Simulation summary

With r2SCAN+rVV10, we obtain for hydrogen bromide phase III [Cmc2₁, No. 36] a bulk modulus of 8 GPa.